Calculated properties

When ZnBiAsO5 (P-1) is calculated with r2SCAN meta-GGA, the average volume per atom is 13.4 Å3/atom.

When Zn2SiAs3 (Cm) is calculated with DFT (PBEsol) (remark: doubtful: it relaxed to a cell whose proportions differ from the given one's by over 8%), the average volume per atom is 21.3 Å3/atom.